[r2SCAN] Au2Cr (space group C2/m, #12): bulk elastic modulus = 133 GPa